Task: estimate the r²SCAN+rVV10 result for the reaction Sr-O + HF → Sr-F + H-O of one molecule with one Sr-O bond in amorphous SrTiO3 (at one 2.65 Å bond picked as typical, with the attacked Sr bonded to 7 O, and the leaving O to 1 Ti and 3 Sr at angles of 101°, 116° and 125° to the bond, before the molecule comes) (remark: a learned potential made the glass).
Answer: net Bader charge of the strontium atom under attack 1.66 e and QTAIM charge of the leaving O atom -1.32 e